crystal; case; functional; remark; result
reaction of the HF2⁻ anion with Si(GeH3)(OH)2–GeH3 (model compound for SiGe) that cleaves the Si–Ge linkage in water; 6 further explicit waters, etchant at 1 mol/L, associative path; LC-ωPBE-D3(BJ)/SMD//B3LYP-D4; this method missed its lab check; "ΔGRC relative to isolated reactants (T = 25 °C) 17.3 kJ/mol; free energy of the Si–F bond-forming transition state TS1 relative to the isolated reactants at 25 °C 49.2 kJ/mol; relative free energy ΔG of the adduct IM1 at 25 °C (separated reactants taken as zero) 38.3 kJ/mol; G_rel(TS2) at 25 °C (Si–Ge bond rupture, isolated reactants = 0) 57.1 kJ/mol; ΔG(separated reactants → Int2) at 25 °C, with the bond cleaved and a new substituent on the central atom 33.6 kJ/mol; Gibbs free energy change at 25 °C from the isolated reactants to the third transition state (transfer of hydrogen) 36.5 kJ/mol"
H3O⁺-mediated hydrolysis of the Si–O bond of Si(OH)3-OH in water; 4 further explicit waters, etchant at 1 mol/L, associative path; ωB97M-V/C-PCM//B3LYP-D4; "this method missed its lab check; probably too high, as the hydronium must stay beside the bond"; "ΔGRC relative to isolated reactants (T = 25 °C) 30.5 kJ/mol; ΔG(separated reactants → intermediate adduct) at 25 °C 61.6 kJ/mol; free energy of the second transition state (Si–O bond breaking and 2 hydrogen transfers) with respect to the isolated reactants at 25 °C 71.9 kJ/mol; G_rel of the product complex (25 °C, reference: infinitely separated reactants) 20.0 kJ/mol"
wet-etch step in which aqueous F⁻ breaks the Si-Ge bond of the SiGe cluster model SiH2(OH)-Ge(SiH3)3; 3 further explicit waters, etchant at 1 mol/L, associative path; PBE0-D3(BJ)/SMD//B3LYP-D4; this method missed its lab check; "ΔGRC relative to isolated reactants (T = 25 °C) 17.9 kJ/mol; free energy of the Si–F bond-forming transition state TS1 relative to the isolated reactants at 25 °C 39.2 kJ/mol; Gibbs free energy change at 25 °C from the isolated reactants to the third transition state (transfer of hydrogen) 20.2 kJ/mol; G_rel of the product complex (25 °C, reference: infinitely separated reactants) -20.6 kJ/mol"
Si-O bond-breaking step in the wet etch of SiF3-OTi(OH)3 (cluster model of Ti silicate) by aqueous F⁻; 3 further explicit waters, etchant at 1 mol/L, associative path; r²SCAN-D4/SMD//B3LYP-D4; "this method missed its lab check; includes the metal's uptake of water; the metal may hold too few waters; forms with a further bridge, which can be much lower, were left out"; "ΔGRC relative to isolated reactants (T = 25 °C) 0.1 kJ/mol; free energy of the Si–F bond-forming transition state TS1 relative to the isolated reactants at 25 °C 4.5 kJ/mol; relative free energy ΔG of the adduct IM1 at 25 °C (separated reactants taken as zero) -30.3 kJ/mol; G(TS2) − ΣG(isolated reactants) for the Si–O bond-forming step at 25 °C -4.8 kJ/mol; ΔG(separated reactants → adduct Int2) at 25 °C -24.1 kJ/mol; Gibbs free energy change at 25 °C from the isolated reactants to the third transition state (transfer of hydrogen) -22.7 kJ/mol"
aqueous GeH2(OH)-SeGeH3 + H3PO4 reaction (Ge–Se cleavage, GeSe cluster model); 3 further explicit waters, etchant at 1 mol/L, direct path with no adduct; ωB97M-V/SMD//B3LYP-D4; this method missed its lab check; "ΔGRC relative to isolated reactants (T = 25 °C) 18.5 kJ/mol; G_rel of the product complex (25 °C, reference: infinitely separated reactants) 39.8 kJ/mol"
the aqueous oxidation of the Ge-H bond of GeH3-H by H2O2 with F⁻; 3 further explicit waters, etchant at 1 mol/L, its parts already together, one-step oxidation; r²SCAN-D4/SMD//B3LYP-D4; this method missed its lab check; "ΔGRC relative to isolated reactants (T = 25 °C) 20.5 kJ/mol; Gibbs energy barrier ΔG‡ from separated reactants, new Ge-O and H-O bonds, cleaved Ge-H and O-O bonds and H transfer, 25 °C 129.0 kJ/mol; G_rel of the product complex (25 °C, reference: infinitely separated reactants) -334.7 kJ/mol"
the aqueous cleavage of the Si-O bond of Si(CH3)(OH)2-OSiH3 (a cluster model of a low-k organosilicate) by F⁻; 1 further explicit water, etchant at 1 mol/L, associative path; DLPNO-CCSD(T)/CBS//B3LYP-D4 plus ωB97M-V/SMD solvation; "this method missed its lab check; with so few waters the separated reactants lie too high, so the etchant seems too reactive"; "ΔGRC relative to isolated reactants (T = 25 °C) -15.0 kJ/mol; free energy of the Si–F bond-forming transition state TS1 relative to the isolated reactants at 25 °C 12.3 kJ/mol; ΔG(separated reactants → intermediate adduct) at 25 °C 0.1 kJ/mol; G_rel(TS2) at 25 °C (Si–O bond rupture, isolated reactants = 0) 21.7 kJ/mol; G_rel of the product complex (25 °C, reference: infinitely separated reactants) -3.2 kJ/mol"
the aqueous cleavage of the Sc-O bond of ScF2(H2O)-OSc(OH)2(H2O) (a cluster model of Sc2O3) by HF; 3 further explicit waters, etchant at 1 mol/L, a path on which the metal first binds the new group; r²SCAN-D4/SMD//B3LYP-D4; "this method missed its lab check; includes the metal's uptake of water; the metal may hold too few waters; forms with a further bridge, which can be much lower, were left out"; "ΔGRC relative to isolated reactants (T = 25 °C) -95.7 kJ/mol; free energy of the Sc–F bond-forming transition state TS1 relative to the isolated reactants at 25 °C -78.2 kJ/mol; G_rel(TS2) at 25 °C (Sc–O bond rupture, isolated reactants = 0) -88.4 kJ/mol; G_rel of the product complex (25 °C, reference: infinitely separated reactants) -103.6 kJ/mol"
Si–O scission in SiO2 by NH2OH(aq) (attacking atom: O, cluster model: Si(OSiH3)2F-OSiH3); 3 further explicit waters, etchant at 1 mol/L, associative path; r²SCAN-D4/SMD//B3LYP-D4; this method missed its lab check; "ΔGRC relative to isolated reactants (T = 25 °C) 23.8 kJ/mol; free energy of the Si–O bond-forming transition state TS1 relative to the isolated reactants at 25 °C 39.3 kJ/mol; relative free energy ΔG of the adduct IM1 at 25 °C (separated reactants taken as zero) 11.4 kJ/mol; ΔG(separated reactants → adduct Int2) at 25 °C 67.2 kJ/mol; G_rel of the product complex (25 °C, reference: infinitely separated reactants) 20.2 kJ/mol"
HF-assisted hydrolysis of the Si–Si bond in the silicon cluster model Si(SiH3)(OH)2-SiH3 in aqueous solution; 3 further explicit waters, etchant at 1 mol/L, direct path with no adduct; DLPNO-CCSD(T)/CBS//B3LYP-D4 plus ωB97M-V/SMD solvation; this method missed its lab check; ΔGRC relative to isolated reactants (T = 25 °C) 22.3 kJ/mol
Si–C bond cleavage in the SiC or SiCO cluster model SiF3-CH2CH2SiH3 by F⁻ in aqueous solution; 3 further explicit waters, etchant at 1 mol/L, associative path; r²SCAN-D4/SMD//B3LYP-D4; this method missed its lab check; "ΔGRC relative to isolated reactants (T = 25 °C) 26.4 kJ/mol; Gibbs energy of the first transition state relative to the separated reactants (Si-F forms and Si-O forms, 25 °C) 86.0 kJ/mol; ΔG(separated reactants → intermediate adduct) at 25 °C 15.5 kJ/mol; Gibbs free energy of TS2 (Si–C bond cleavage with H transfer) relative to the separated reactants at 25 °C 103.5 kJ/mol; G_rel of the product complex (25 °C, reference: infinitely separated reactants) -113.4 kJ/mol"
aqueous cleavage of the Si-O bond of Si(OH)2-O in the ring Si(OH)2O(Si(OH)2O)2 (a cluster model of strained SiO2) by water (helped by H3PO4); 3 further explicit waters, etchant at 1 mol/L, associative path; r²SCAN-D4/SMD//B3LYP-D4; this method missed its lab check; "ΔGRC relative to isolated reactants (T = 25 °C) -7.3 kJ/mol; G_rel of the product complex (25 °C, reference: infinitely separated reactants) 7.9 kJ/mol"
aqueous cleavage of the Sn-O bond of Sn(OH)3-OZn(OH)(H2O)2 (a cluster model of an oxide of In, Ga, Zn or Sn, such as IGZO or ITO) by HF with H3O⁺; 3 further explicit waters, etchant at 1 mol/L, its parts already together, a path on which the metal first binds the new group; ωB97M-V/SMD//B3LYP-D4; "this method missed its lab check; includes the metal's uptake of water; the metal may hold too few waters; forms with a further bridge, which can be much lower, were left out"; "ΔGRC relative to isolated reactants (T = 25 °C) -165.9 kJ/mol; free energy of the Sn–F bond-forming transition state TS1 relative to the isolated reactants at 25 °C -135.1 kJ/mol; ΔG(separated reactants → Int2) at 25 °C, with the bond still intact and a new ligand other than water on the metal -163.4 kJ/mol"
Ge–O bond cleavage in Ge(OH)3-OSiH3 (a cluster model of SiGe oxide) by HF in aqueous solution; 1 further explicit water, etchant at 1 mol/L, associative path; r²SCAN-D4/SMD//B3LYP-D4; this method missed its lab check; "ΔGRC relative to isolated reactants (T = 25 °C) 17.1 kJ/mol; relative Gibbs free energy of TS1 (Ge-F bond forming and 2 H transfers, 25 °C, separated reactants set to zero) 35.2 kJ/mol; Gibbs free energy change from the isolated reactants to the second transition state (involving 2 H transfers) at 25 °C 26.7 kJ/mol; ΔG(separated reactants → adduct Int2) at 25 °C 14.3 kJ/mol; relative Gibbs energy of TS3 (Ge-O scission, 25 °C, separated reactants = 0) 22.5 kJ/mol; G_rel of the product complex (25 °C, reference: infinitely separated reactants) 13.6 kJ/mol"
hydrolytic cleavage in water of the silicon–bromine bond on a halogen-etched silicon surface modeled as a Si(SiH3)3–Br cluster; 4 further explicit waters, in pure water, associative path; r²SCAN-D4/SMD//B3LYP-D4; this method missed its lab check; "ΔGRC relative to isolated reactants (T = 25 °C) 26.6 kJ/mol; ΔG(separated reactants → intermediate adduct) at 25 °C 13.4 kJ/mol; G_rel of the product complex (25 °C, reference: infinitely separated reactants) -17.9 kJ/mol"
two-HF pathway for Si–N cleavage of the silicon nitride model cluster Si(OH)F2-NHSiH3 in water; 3 further explicit waters, etchant at 1 mol/L, its parts already together, associative path; ωB97M-V/SMD//B3LYP-D4; this method missed its lab check; "ΔGRC relative to isolated reactants (T = 25 °C) 29.1 kJ/mol; G_rel of the Si–F bond-forming, H-transfer transition state TS1 (25 °C, zero at separated reactants) 39.0 kJ/mol; relative free energy ΔG of the adduct IM1 at 25 °C (separated reactants taken as zero) 13.9 kJ/mol; Gibbs energy ΔG of transition state 2 (transfer of hydrogen) relative to the infinitely separated reactants at 25 °C 14.7 kJ/mol; ΔG(separated reactants → adduct Int2) at 25 °C -12.9 kJ/mol; G_rel of the product complex (25 °C, reference: infinitely separated reactants) -67.2 kJ/mol"
solution-phase Si-Si bond oxidation of SiH(SiH3)2-SiH3 (Si cluster model, oxidizer: H2O2, solvent: water); 1 further explicit water, etchant at 1 mol/L, multistep oxidation; ωB97M-V/SMD//B3LYP-D4; this method missed its lab check; "ΔGRC relative to isolated reactants (T = 25 °C) 28.0 kJ/mol; free energy of the Si–O bond-forming transition state TS1 relative to the isolated reactants at 25 °C 138.9 kJ/mol; ΔG (separated reactants → intermediate, bond uncleaved, T = 25 °C) 133.5 kJ/mol; relative Gibbs energy of TS2 at 25 °C (forming Si–O, breaking Si–Si and O–O, separated reactants = 0) 134.2 kJ/mol; G_rel of the product complex (25 °C, reference: infinitely separated reactants) -456.2 kJ/mol"
the aqueous cleavage of the Ge-Ge bond of GeH2(GeH3)-GeH3 (a cluster model of germanium) by water; no further explicit waters, etchant at 1 mol/L, direct path with no adduct; PBE0-D3(BJ)/SMD//B3LYP-D4; this method missed its lab check; "ΔGRC relative to isolated reactants (T = 25 °C) 10.0 kJ/mol; Gibbs energy of the transition state relative to the separated reactants (Ge-O forming, Ge-Ge breaking and H transfer, 25 °C) 195.7 kJ/mol; G_rel of the product complex (25 °C, reference: infinitely separated reactants) 41.7 kJ/mol"
the aqueous cleavage of the Ge-Se bond of GeH2(OH)-SeGeH3 (a cluster model of GeSe) by acid hydrolysis with H3O⁺; 3 further explicit waters, etchant at 1 mol/L, associative path; ωB97M-V/C-PCM//B3LYP-D4; "this method missed its lab check; probably too high, as the hydronium must stay beside the bond"; "ΔGRC relative to isolated reactants (T = 25 °C) 35.7 kJ/mol; TS1 free energy relative to the separate reactants at 25 °C (4 H transfers) 128.5 kJ/mol; G(INT1) − G(separated reactants) at 25 °C with the bond intact 121.6 kJ/mol; ΔG(separated reactants → adduct Int2) at 25 °C 89.4 kJ/mol; G_rel of the product complex (25 °C, reference: infinitely separated reactants) 74.7 kJ/mol"
H3O⁺-mediated hydrolysis of the Si–O bond of Si(OH)2F-OH in water; 3 further explicit waters, etchant at 1 mol/L, associative path; PBE0-D3(BJ)/SMD//B3LYP-D4; "this method missed its lab check; probably too high, as the hydronium must stay beside the bond"; "ΔGRC relative to isolated reactants (T = 25 °C) 23.3 kJ/mol; relative free energy ΔG of the adduct IM1 at 25 °C (separated reactants taken as zero) 64.3 kJ/mol; ΔG(separated reactants → adduct Int2) at 25 °C 60.2 kJ/mol; free energy of adduct intermediate IM3 with respect to the isolated reactants at 25 °C 63.4 kJ/mol; ΔG(isolated reactants → Si–O cleavage TS4) at 25 °C 63.9 kJ/mol; G_rel of the product complex (25 °C, reference: infinitely separated reactants) 21.0 kJ/mol"
aqueous cleavage of the Si-O bond of Si(OH)2-O in the ring Si(OH)2O(SiH2O)3 (a cluster model of SiO2) by F⁻ with NH4⁺; 3 further explicit waters, etchant at 1 mol/L, its parts already together, associative path; r²SCAN-D4/SMD//B3LYP-D4; this method missed its lab check; "ΔGRC relative to isolated reactants (T = 25 °C) 8.1 kJ/mol; free energy of the Si–F bond-forming transition state TS1 relative to the isolated reactants at 25 °C 35.4 kJ/mol; ΔG(separated reactants → intermediate adduct) at 25 °C 20.4 kJ/mol; G_rel(TS2) at 25 °C (Si–O bond rupture, isolated reactants = 0) 53.8 kJ/mol; G_rel of the product complex (25 °C, reference: infinitely separated reactants) 18.4 kJ/mol"
Si–N bond-breaking reaction between HF2⁻ and a cluster mimicking silicon nitride (Si(OH)3-NHSiH3) under aqueous conditions; no further explicit waters, etchant at 1 mol/L, associative path; r²SCAN-D4/SMD//B3LYP-D4; "this method missed its lab check; with so few waters the separated reactants lie too high, so the etchant seems too reactive"; "ΔGRC relative to isolated reactants (T = 25 °C) -12.3 kJ/mol; free energy of the Si–F bond-forming transition state TS1 relative to the isolated reactants at 25 °C 23.0 kJ/mol; relative free energy ΔG of the adduct IM1 at 25 °C (separated reactants taken as zero) 6.2 kJ/mol; Gibbs energy ΔG of transition state 2 (transfer of hydrogen) relative to the infinitely separated reactants at 25 °C 28.9 kJ/mol; ΔG(separated reactants → adduct Int2) at 25 °C 0.0 kJ/mol; relative Gibbs energy of TS3 (Si-N scission, 25 °C, separated reactants = 0) 1.2 kJ/mol"
reaction of the HF2⁻ anion with Ge(OH)3–OGe(OH)3 (model compound for GeO2) that cleaves the Ge–O linkage in water; no further explicit waters, etchant at 1 mol/L, associative path; ωB97M-V/SMD//B3LYP-D4; "this method missed its lab check; with so few waters the separated reactants lie too high, so the etchant seems too reactive"; "ΔGRC relative to isolated reactants (T = 25 °C) -19.8 kJ/mol; free energy of the Ge–F bond-forming transition state TS1 relative to the isolated reactants at 25 °C -7.8 kJ/mol; ΔG(separated reactants → intermediate adduct) at 25 °C -16.6 kJ/mol; G_rel of the product complex (25 °C, reference: infinitely separated reactants) -42.9 kJ/mol"
the aqueous cleavage of the Si-H bond of Si(OSiH3)3-H (a cluster model of silicon's native oxide) by HF with acetic acid; 3 further explicit waters, etchant at 1 mol/L, its parts already together, associative path; ωB97M-V/C-PCM//B3LYP-D4; this method missed its lab check; ΔGRC relative to isolated reactants (T = 25 °C) 36.6 kJ/mol
aqueous oxidation of the Si-Sb bond of SiH2(OH)-SbH2 (a cluster model of antimony-doped silicon) by H2SO5; 3 further explicit waters, etchant at 1 mol/L, its parts already together, one-step oxidation; PBE0-D3(BJ)/SMD//B3LYP-D4; this method missed its lab check; "ΔGRC relative to isolated reactants (T = 25 °C) 10.7 kJ/mol; TS free energy vs. isolated reactants (Si-O and Sb-O made, Si-Sb and O-O broken, with 2 H transfers) at 25 °C 61.9 kJ/mol; G_rel of the product complex (25 °C, reference: infinitely separated reactants) -416.7 kJ/mol"
water-induced Si–Si bond scission in the SiH(SiH3)2-SiH3 cluster model of silicon in aqueous solution; 2 further explicit waters, in pure water, direct path with no adduct; LC-ωPBE-D3(BJ)/SMD//B3LYP-D4; this method missed its lab check; "ΔGRC relative to isolated reactants (T = 25 °C) 22.6 kJ/mol; Gibbs energy of the transition state relative to the separated reactants (Si-O forming, Si-Si breaking and H transfer, 25 °C) 166.1 kJ/mol; G_rel of the product complex (25 °C, reference: infinitely separated reactants) -19.9 kJ/mol"
acid hydrolysis of the Sn–O bond in the SnO2 cluster model Sn(OH)3-OSn(OH)3 by aqueous H3O⁺; 3 further explicit waters, etchant at 1 mol/L, hydrolysis; LC-ωPBE-D3(BJ)/SMD//B3LYP-D4; "this method missed its lab check; includes the metal's uptake of water; the metal may hold too few waters; forms with a further bridge, which can be much lower, were left out"; "ΔGRC relative to isolated reactants (T = 25 °C) -86.1 kJ/mol; Gibbs energy of activation Δ‡G from separated reactants (tin–oxygen bond cleavage, T = 25 °C) -38.7 kJ/mol"
the aqueous cleavage of the Si-Si bond of Si(OH)3-Si(OH)3 (a cluster model of silicon) by water; 3 further explicit waters, in pure water, associative path; PBE0-D3(BJ)/SMD//B3LYP-D4; this method missed its lab check; "ΔGRC relative to isolated reactants (T = 25 °C) 4.6 kJ/mol; relative free energy ΔG of the adduct IM1 at 25 °C (separated reactants taken as zero) 80.6 kJ/mol; G(TS2) − G(separated reactants) for the Si–Si bond-breaking step at 25 °C 108.7 kJ/mol; ΔG(separated reactants → Int2) at 25 °C, with the bond cleaved and a new substituent on the central atom 67.1 kJ/mol; Gibbs free energy of TS3 (3 H transfers) relative to the separated reactants at 25 °C 85.2 kJ/mol; G_rel of the product complex (25 °C, reference: infinitely separated reactants) -114.6 kJ/mol"
F⁻-assisted Si–Ge bond oxidation by H2O2 in water for the Si(GeH3)2(OH)-GeH3 cluster model of SiGe; 3 further explicit waters, etchant at 1 mol/L, its parts already together, multistep oxidation; PBE0-D3(BJ)/SMD//B3LYP-D4; this method missed its lab check; "ΔGRC relative to isolated reactants (T = 25 °C) 3.6 kJ/mol; G_rel of the Si–O bond-forming, H-transfer transition state TS1 (25 °C, zero at separated reactants) 62.2 kJ/mol; ΔG(separated reactants → intermediate adduct) at 25 °C 51.2 kJ/mol; relative Gibbs energy of TS2 at 25 °C (forming Ge–O, breaking Si–Ge and O–O, transferring H, separated reactants = 0) 70.2 kJ/mol; G_rel of the product complex (25 °C, reference: infinitely separated reactants) -414.1 kJ/mol"
the aqueous cleavage of the Si-O bond of Si(OSiH3)F2-OSiH3 (a cluster model of SiO2) by OH⁻; 1 further explicit water, etchant at 1 mol/L, associative path; r²SCAN-D4/SMD//B3LYP-D4; "this method missed its lab check; with so few waters the separated reactants lie too high, so the etchant seems too reactive"; "ΔGRC relative to isolated reactants (T = 25 °C) 18.7 kJ/mol; ΔG(separated reactants → intermediate adduct) at 25 °C -82.7 kJ/mol; ΔG‡ of the second TS (Si–O scission with H transfer, 25 °C) measured from the separated reactants -23.4 kJ/mol; G_rel of the product complex (25 °C, reference: infinitely separated reactants) -74.7 kJ/mol"
Si-C hydrolysis step in acidic wet etching of low-k OSG (modeled by the Si(OH)3-CH3 cluster) with aqueous H3O⁺; 6 further explicit waters, etchant at 1 mol/L, dissociative path; r²SCAN-D4/SMD//B3LYP-D4; "this method missed its lab check; probably too high, as the hydronium must stay beside the bond"; "ΔGRC relative to isolated reactants (T = 25 °C) 14.0 kJ/mol; Gibbs energy of the first transition state relative to the separated reactants (Si-C breaks and H transfer, 25 °C) 155.2 kJ/mol; Gibbs energy of the first intermediate relative to the separated reactants (with the bond broken and nothing in its place, 25 °C) 125.8 kJ/mol; Gibbs energy ΔG of transition state 2 (transfer of hydrogen) relative to the infinitely separated reactants at 25 °C 124.0 kJ/mol; ΔG(INT2) vs. separated reactants (bond broken, site left vacant, 25 °C) 113.5 kJ/mol; G_rel of the product complex (25 °C, reference: infinitely separated reactants) -72.2 kJ/mol"
aqueous Ge(SiH3)(OH)F-SiH3 + HF reaction (Ge–Si cleavage, SiGe cluster model); 3 further explicit waters, etchant at 1 mol/L, associative path; PBE0-D3(BJ)/SMD//B3LYP-D4; this method missed its lab check; "ΔGRC relative to isolated reactants (T = 25 °C) 16.6 kJ/mol; relative free energy ΔG of the adduct IM1 at 25 °C (separated reactants taken as zero) 28.5 kJ/mol; G_rel(TS2) at 25 °C (Ge–Si bond rupture, isolated reactants = 0) 155.3 kJ/mol; ΔG(separated reactants → Int2) at 25 °C, with the bond cleaved and a new substituent on the central atom 144.2 kJ/mol; Gibbs free energy of TS3 (2 H transfers) relative to the separated reactants at 25 °C 148.3 kJ/mol; G_rel of the product complex (25 °C, reference: infinitely separated reactants) 0.3 kJ/mol"